InAlB2N4 (P3m1) was studied in DFT-r2SCAN (remark: doubtful), where its static k value equals 13.4. Zn4Pd3Mn (P4/mmm, No. 123) (+2% isotropic strain within the (001) plane) was studied in MACE-MPA-0 (machine-learned potential), where its volume equals 14.5 A^3/atom. Sr2Ga2Bi (Cmmm) was studied in BLYP, where its ΔEf equals -0.66 eV atom⁻¹. Within DFT-HSE06, Hg4Mg2SSe5 (P3m1, No. 156) is found to have a calculated band gap of 0.45 eV. Within DFT-HSE06, LiAs3O8 (C2/m, No. 12) (+3% biaxial strain parallel to (001), zero out-of-plane strain) is found to have a calculated Eg (direct) of 2.724 eV. MoSn2 (Fddd) was studied in DFT (LDA) (remark: doubtful: it includes the strain energy of another functional's geometry), where its ΔEf equals -0.01 eV atom⁻¹. Within DFT-r2SCAN, SrCoZnGa2 (P4/mmm) is found to have a volume of 19.6 A^3/atom. PdRb2H6 (Fm-3m, No. 225) (+1% isotropic strain within the (001) plane) was studied in PBEsol0, where its calculated Eg (direct) equals 5.187 eV, its E_strained − E_unstrained equals 0.280 meV/atom and its half-trace of the in-plane stress tensor (compression negative) equals 0.271 GPa. Within HSE06+D3(BJ), HfZrPtS3Se3 (Cm) (remark: doubtful) is found to have an extinction coefficient at 589 nm of 0.907. GaCuMg2Se4 (I-4, No. 82) (under an applied pressure of 6 GPa) was studied in DFT-HSE06, where its calculated band gap equals 2.64 eV. Fe8VHf3 (R3m, No. 160) was studied in PET-OMat-S (machine-learned potential), where its volume equals 13.6 A^3/atom. AgCuInGaSe4 (I-4) (+1% biaxial strain in the (100) plane) was studied in DFT-PBEsol, where its volume equals 24.4 A^3/atom. Al7PSb6 (I-4m2, No. 119) was studied in DFT-r2SCAN, where its electron effective mass equals 0.28 m_e. Within DFT-PBEsol, SrTi2HfO6 (P-6m2) is found to have a volume of 13.2 A^3/atom. Within DFT-PBEsol, Rh3VAs4 (Pm) (remark: doubtful: two programs disagree under PBEsol) is found to have a near-Fermi-level density of states (DOS, window half-width ≈ 0.2 eV) of 0.631 states/eV per atom. 1T-platinum diselenide was studied in OFR2, where its near-Fermi-level density of states (DOS, window half-width ≈ 0.2 eV) equals 0.182 states/eV per atom and its average Fermi velocity equals 3.437 10⁵ m/s. Ru3Co2Al5 (R-3m) (at 12 GPa) was studied in DFT (LDA), where its volume equals 11.6 A^3/atom. Ni3Sb (I4/mmm, No. 139) was studied in DFT-HSE06, where its near-Fermi-level density of states (DOS, window half-width ≈ 0.2 eV) equals 0.477 states/eV per atom, its average Fermi velocity equals 6.876 10⁵ m/s, its GH equals 42.91 GPa, its aggregate Young's modulus Y (VRH) equals 119.6 GPa, its elastic constant C11 equals 253.3 GPa and its elastic constant C12 equals 121.2 GPa. Within DFT-PBEsol, Fe3MnHf4 (P4/mmm, No. 123) is found to have a net magnetization of 0.00 Bohr magnetons per atom. Within DFT-PBEsol, TiCo2PtSi5 (P3m1) is found to have a ΔEf of -0.62 eV atom⁻¹. Within DFT (LDA), NiPt3Fe4 (Pmmm, No. 47) is found to have a net magnetization of 1.55 Bohr magnetons per atom. Within DFT-PBEsol, LaGa3 (I4/mmm) is found to have a volume of 21.0 A^3/atom. Within DFT-PBEsol, Fe2ReSi3 (Cmmm, No. 65) is found to have a ΔEf of -0.21 eV atom⁻¹. Within MACE-MPA-0 (machine-learned potential), CoNiAl (I4mm) is found to have a GH of 66.93 GPa, an aggregate Young's modulus Y (VRH) of 176.2 GPa, an elastic constant C11 of 229.7 GPa, an elastic constant C12 of 109.3 GPa, an elastic constant C13 of 148.1 GPa and an elastic constant C33 of 170.2 GPa.